First-principles data

We ran r2SCAN+rVV10 on the etch step (*N)(*O)2Si(NH2) + HF(g) → (*N)(*O)SiF(NH2) + *OH (HF breaking the Si-O back bond, with a neighbouring group of the surface as the proton's relay) on amorphous Si₂N₂O with surface concentrations [NH₂] = 1.7 nm⁻², [OH] = 3.4 nm⁻² and [NH] = 3.4 nm⁻² (fourfold-coordinated Si, initially 1.63/1.64 Å from its O neighbors and 1.71/1.72 Å from its N neighbors, 1.63 Å bond dissociates, 1.18 nm² simulation cell) (remark: its edge-sharing tetrahedra may be unusually reactive; one patch of a glass that a learned potential made; one site of one small amorphous model; the surface is metastable, as it has a lower form) and found that its length of the new Si-F bond in the product is 1.60 Å, its length of the new O-H bond in the product (shorter of two) is 0.97 Å and its length of the new O-H bond in the product (longer of two) is 0.97 Å.

We ran r2SCAN on PBEsol geometries on randomly distributed Sb_Al substitutional defects in ruthenium aluminide (No. 221) (Al-site fraction 50%, overall site fraction 25.0/100) and found that its density of states at the Fermi level is 0.16 states/(eV atom).